{"compound": "HfPdCu intermetallic", "space_group": "I4mm", "method": "DFT (PBEsol)", "remark": "without LO-TO splitting", "top zone-centre optical mode [1/cm]": 197}
{"compound": "ZrRuAuZn intermetallic", "space_group": "Pmmm", "method": "DFT (PBEsol)", "remark": "without LO-TO splitting", "top zone-centre optical mode [1/cm]": 217}
{"compound": "ordered K₀.₅Na₀.₅CdBi", "space_group": "P4mm", "method": "HSE06 hybrid DFT", "remark": "without LO-TO splitting", "top zone-centre optical mode [1/cm]": 136}
{"compound": "Ta3W6NbNi2", "space_group": "Immm", "system": "on the lattice of Ta3W6NbMo2", "method": "PET-OMat-S (machine-learned potential)", "remark": "without LO-TO splitting", "top zone-centre optical mode [1/cm]": 233}
{"compound": "Ag2Ga2S3Te", "space_group": "C2", "method": "r2SCAN meta-GGA", "remark": "without LO-TO splitting", "top zone-centre optical mode [1/cm]": 343}
{"compound": "ZnAl4As4S", "space_group": "R3m", "system": "+2.4% biaxial strain in the (0001) plane", "method": "r2SCAN meta-GGA", "remark": "without LO-TO splitting", "top zone-centre optical mode [1/cm]": 447}
{"compound": "WMoPtAl", "space_group": "F-43m", "system": "on the lattice of WMoNiAl", "method": "r2SCAN meta-GGA", "remark": "without LO-TO splitting", "top zone-centre optical mode [1/cm]": 337}
{"compound": "titanium nitride", "space_group": "P-62m", "system": "lattice fixed to that of TiO", "method": "GFN1-xTB (tight binding)", "remark": "without LO-TO splitting", "top zone-centre optical mode [1/cm]": 545}
{"compound": "CNRb", "space_group": "Pmmn", "method": "vdW-DF-cx", "remark": "without LO-TO splitting", "top zone-centre optical mode [1/cm]": 2048}
{"compound": "Ti2RhNi", "space_group": "P4/mmm", "system": "on the lattice of Sc2RhNi", "method": "PET-OMat-S (machine-learned potential)", "remark": "without LO-TO splitting", "top zone-centre optical mode [1/cm]": 222}
{"compound": "platinum digermanide", "space_group": "Pnnm", "system": "(001)-plane biaxial strain: -2%", "method": "DFT (PBEsol)", "remark": "without LO-TO splitting", "top zone-centre optical mode [1/cm]": 255}
{"compound": "ordered GaAs₀.₈Sb₀.₂", "space_group": "I-4m2", "method": "MACE-MPA-0 (machine-learned potential)", "remark": "without LO-TO splitting", "top zone-centre optical mode [1/cm]": 246}
{"compound": "tungsten diarsenide", "space_group": "P6₄22", "method": "r2SCAN meta-GGA", "remark": "without LO-TO splitting", "top zone-centre optical mode [1/cm]": 238}
{"compound": "ordered Al₀.₈Ga₀.₂Sb₀.₈As₀.₂", "space_group": "Imm2", "method": "DFT (PBEsol)", "remark": "without LO-TO splitting", "top zone-centre optical mode [1/cm]": 343}
{"compound": "CaGe₂PtSi", "space_group": "I4mm", "system": "(110)-plane biaxial strain: +1.2%", "method": "r2SCAN meta-GGA", "remark": "without LO-TO splitting", "top zone-centre optical mode [1/cm]": 370}
{"compound": "BiO₆PSr", "space_group": "P312", "method": "r2SCAN+D3(BJ)", "remark": "without LO-TO splitting", "top zone-centre optical mode [1/cm]": 723}
{"compound": "barium magnesium copper phosphide BaMgCu₂P₂", "space_group": "P-3m1", "method": "DFT (PBEsol)", "remark": "without LO-TO splitting", "top zone-centre optical mode [1/cm]": 280}
{"compound": "ordered Al₀.₅Ga₀.₅P₀.₅As₀.₂₅Sb₀.₂₅", "space_group": "Pmm2", "method": "HSE06 hybrid DFT", "remark": "without LO-TO splitting", "top zone-centre optical mode [1/cm]": 416}
{"compound": "cobalt silver telluride CoAgTe₄", "space_group": "P2/m", "method": "DFT (PBEsol)", "remark": "without LO-TO splitting", "top zone-centre optical mode [1/cm]": 244}
{"compound": "γ-indium monoselenide", "space_group": "R3m", "system": "4 GPa", "experimental value": "InSe (γ (3R), R3m) at ambient pressure: highest zone-centre phonon = 225 cm⁻¹ (single crystal, A1 nonpolar mode, Raman scattering)", "method": "rev-vdW-DF2", "remark": "without LO-TO splitting", "top zone-centre optical mode [1/cm]": 235}
{"compound": "ZrWV₂ intermetallic", "space_group": "Fm-3m", "method": "MACE-MPA-0 (machine-learned potential)", "remark": "without LO-TO splitting", "top zone-centre optical mode [1/cm]": 210}
{"compound": "SrIn₅ intermetallic", "space_group": "P6/mmm", "system": "+2.25% [11-20]/[0001] shear strain", "method": "HSE06 hybrid DFT", "remark": "without LO-TO splitting", "top zone-centre optical mode [1/cm]": 128}
{"compound": "LaPd₂ intermetallic", "space_group": "Fd-3m", "method": "r2SCAN meta-GGA", "remark": "without LO-TO splitting", "top zone-centre optical mode [1/cm]": 225}
{"compound": "Ru2IrSi3", "space_group": "P4/mmm", "method": "PET-OMat-S (machine-learned potential)", "remark": "without LO-TO splitting", "top zone-centre optical mode [1/cm]": 379}